Computed values

Task: estimate the HSE result for the (F_N + Al_Ga) complex in wurtzite GaN (charge +1, spin 1/2, about Cs symmetry, nucleus: F with 1 Al at 1.81 Å, part of the defect, 2.66 Å from the atom with the most spin) (remark: this charge is never the stable one; in a test radical the isotropic part was over 25% off the all-electron value).
Answer: smallest-magnitude ¹⁹F HFC tensor principal component 1413 MHz, principal fluorine-19 hyperfine coupling of intermediate magnitude 1416 MHz, largest-magnitude ¹⁹F HFC tensor principal component 1692 MHz and core-polarization contribution to the isotropic ¹⁹F hyperfine constant -27.9 MHz